{"formula": "Ti3Ta3C4Si2", "sg": "P-3m1, #164", "case": "neutral silicon monovacancy (V_Si), 48-atom cell, μ_i = μ_i(pure element)", "xc": "DFT-r2SCAN", "formation enthalpy [eV]": 1.77}
{"formula": "RbKI2O6", "sg": "Pm, #6", "case": "neutral oxygen monovacancy (V_O) (1-fold site), 30-atom cell, μ_i = μ_i(pure element)", "xc": "DFT-PBEsol", "remark": "doubtful: two programs disagree under PBEsol", "formation enthalpy [eV]": 1.81}
{"formula": "Ca3LaNi8", "sg": "R3m, #160", "case": "neutral calcium monovacancy (V_Ca) (next to 4 Ca and 12 Ni), 36-atom cell, μ_i = μ_i(pure element)", "xc": "optPBE-vdW", "remark": "doubtful: it includes the strain energy of another functional's geometry", "formation enthalpy [eV]": 0.74}
{"formula": "Ca6Au5Cu", "sg": "Cmmm", "case": "neutral Au vacancy (site 3 of 3), 36-atom cell, from the pure elements", "xc": "PET-MAD-S 1.6 (machine-learned potential)", "formation enthalpy [eV]": 1.54}
{"formula": "Mn2PtNi9", "sg": "Cmmm, #65", "case": "neutral platinum on the nickel site (Pt_Ni) (site 4 of 4), 24-atom cell, μ_i = μ_i(pure element)", "xc": "DFT-HSE06", "remark": "doubtful: it includes the strain energy of another functional's geometry", "formation enthalpy [eV]": 0.01}
{"formula": "LuNi4Cd", "sg": "F-43m", "case": "neutral Ni-on-Cd antisite, 24-atom cell, from the pure elements", "xc": "r2SCAN+rVV10", "formation enthalpy [eV]": 0.96}
{"formula": "Ta6NbWC8", "sg": "Immm, #71", "case": "neutral niobium on the tantalum site (Nb_Ta) (site 2 of 3), 32-atom cell, μ_i = μ_i(pure element)", "xc": "DFT (LDA)", "remark": "doubtful: it includes the strain energy of another functional's geometry", "formation enthalpy [eV]": 0.09}
{"formula": "LaCu4In", "sg": "F-43m, #216", "case": "neutral copper monovacancy (V_Cu), 24-atom cell, μ_i = μ_i(pure element)", "xc": "DFT-HSE06", "remark": "doubtful: it includes the strain energy of another functional's geometry", "formation enthalpy [eV]": 0.98}
{"formula": "CsGaH4", "sg": "Pnma, #62", "case": "neutral interstitial cesium (Cs_i), 48-atom cell, μ_i = μ_i(pure element)", "xc": "DFT-r2SCAN", "formation enthalpy [eV]": 1.77}
{"formula": "Ti2ZnAl3", "sg": "P63/mmc, #194", "case": "neutral titanium monovacancy (V_Ti), 36-atom cell, μ_i = μ_i(pure element)", "xc": "DFT-HSE06", "remark": "doubtful: it includes the strain energy of another functional's geometry", "formation enthalpy [eV]": 2.50}
{"formula": "Ti10Al3Sb3", "sg": "P-62m", "case": "neutral Sb vacancy, 32-atom cell, from the pure elements", "xc": "PET-OMAD-S (machine-learned potential)", "formation enthalpy [eV]": 3.67}
{"formula": "Zr3TiO8", "sg": "I-42m", "case": "neutral O vacancy (3-fold site), 24-atom cell, from the pure elements", "xc": "DFT-HSE06", "remark": "doubtful: it includes the strain energy of another functional's geometry", "formation enthalpy [eV]": 6.01}